r2SCAN + transition-state theory with r2SCAN vibrations gives HfSi (Pnma) (0.2 at.% excess Hf) (remark: this method missed its lab check on diffusion in compounds; a lower path may exist) an activation energy for net-transport (not tracer) diffusion of Hf along the a axis at 300 °C of 3.53 eV, a log₁₀ of the a-axis Hf diffusivity for net mass transport (not the tracer diffusivity) in cm²/s at 100 °C of -51.4, a log₁₀ of the a-axis Hf diffusivity for net mass transport (not the tracer diffusivity) in cm²/s at 300 °C of -34.6, a log₁₀ of the a-axis Hf diffusivity for net mass transport (not the tracer diffusivity) in cm²/s at 400 °C of -30.1, a pre-exponential factor of the net-transport (not tracer) diffusion coefficient of Hf along a of 0.0003 cm²/s and an a-axis diffusion activation volume of Hf for net transport, not tracer diffusion of 0.64 atomic volumes.